r²SCAN gives vacancy-mediated Sc diffusion in Nb4N3 (space group I4/mmm) (Nb-site substitutional–vacancy pair, vacancy also on the Nb site) a q_Bader(Sc) at the transition state of 1.64 e, a magnetic moment of Sc at the transition state of 0 μB, a relaxation volume at the saddle point of 4.6 Å3 and a closest Sc-N contact in the saddle-point configuration of 1.95 Å.
r²SCAN predicts that C on O's site next to Sc on Hf's site in HfZrO4 (space group Pc) (polar orthorhombic phase, Hf and Zr in alternate (001) planes, charge -1, on the O site with 2 Hf at 2.04 to 2.13 Å and 1 Zr at 2.17 Å, atom: Sc with 6 O at 2.07 to 2.27 Å and 1 C at 2.20 Å, part of the defect) has a net Bader charge on Sc in the ground state of 2.01 e.